{"compound": "clean m-HfO₂(1̄11)", "system": "surface Hf atom (bonded to 6 O, and to C of the adsorbate; 1.3 Å below the adsorbate-free surface's top heavy atom; one of 3 alike) beside intact adsorbed MgCp2, adsorbed at an areal density of 0.76/nm²", "method": "r2SCAN on r2SCAN+rVV10 geometries", "remark": "partly dissociated, with a bond stretched by over 18%", "ground-state partial charge on Hf from Bader analysis [e]": 2.61, "Bader charge on core-ionised Hf, counting the hole's positive charge [e]": 2.70, "highest minus lowest initial-state Hf 4f7/2 core-level shift (CLS) among like atoms [eV]": 0.35}